First-principles data

| compound | symmetry | theory | net moment [μB per atom] |
|---|---|---|---|
| InHg$_2$Au$_2$Pd$_9$Sb$_2$ | No. 99 | r2SCAN meta-GGA | 0.00 |
| In$_5$LiSe$_8$ | No. 111 | r²SCAN+rVV10 | 0.00 |
| Nb$_4$C$_5$ | No. 123 | r2SCAN meta-GGA | 0.00 |
| Al$_3$BiTe$_6$ | No. 12 | r²SCAN+rVV10 | 0.00 |
| CdPbBr$_4$ | No. 88 | r²SCAN+rVV10 | 0.00 |
| HgCuSi$_3$P$_5$ | No. 5 | HSE06 hybrid DFT | 0.00 |
| ReMo$_4$NbSi$_2$ | No. 115 | r2SCAN meta-GGA | 0.00 |
| Ru$_2$Ag$_2$O$_7$ | No. 15 | r2SCAN meta-GGA | 0.00 |
| Na3Mo8N12 | C2/m | r2SCAN meta-GGA | 0.00 |
| GaSnS3Cl | R-3 | r²SCAN+rVV10 | 0.00 |
| Ca3AlAs3 | Pnma | r²SCAN+rVV10 | 0.00 |
| CuNi$_2$Y$_3$Si$_5$S | No. 59 | r2SCAN meta-GGA | 0.00 |